DFT results

Formula; Case; Functional; Bond length from Ti to the ligand's alcohol O [Å]; Bond distance between the titanium centre and the carboxyl O donor atom [angstrom]; min. bond length (Ti-OH) [angstrom]; Longest Ti–OH bond [angstrom]; Titanium–water bond length [angstrom]
aqueous [Ti(C4H3O6)(OH)3(H2O)]²⁻; "distorted octahedral, singlet, ligand bound by 1 alcohol O and 1 carboxyl O, protonated at alcohol O; ligand, in any protonation state: L-tartrate"; B3LYP-D4/C-PCM with no outer waters; 1.905; 2.114; 1.872; 1.893; 2.335